Calculated properties

Formula & Space group & Case & Theory & Result \\
\hline
hexagonal diamond silicon (10-10) & - & H-capped slab of thickness 16.7 Å & PBE & valence band maximum below the vacuum level 4.49 eV \\
MgZnO2 (110) & No. 123 & 4.3 Å thick layer & LDA & surface energy per unit area 1.04 J m⁻² \\
CsRbPdCl6 & No. 216 & - & HSE06@PBE & theoretical Eg 2.59 eV \\
germanium (001) & - & H-capped slab of thickness 8.5 Å & r2SCAN & surface energy γ relative to the bulk crystal and gas-phase H2 0.630 J m⁻² \\
Na2ThF6 (10-10) & No. 189 & 20.7 Å thick layer & r2SCAN & valence band maximum below the vacuum level 8.30 eV \\
ScAlO3 & R3 & - & B3LYP & theoretical largest energy gap near the Fermi level 6.644 eV; theoretical HOMO-LUMO energy gap ΔEHL 6.644 eV \\
Li2CdPb & No. 225 & Al(Cd) center, substituted fraction x = 1/8 & SevenNet-l3i5 (machine-learned potential) & ΔE_sub 0.54 eV \\
Hf3ZrO8 & No. 25 & neutral O(i) center, 24 atoms/cell & PBEsol & largest atomic shift in the host crystal 0.664 Å \\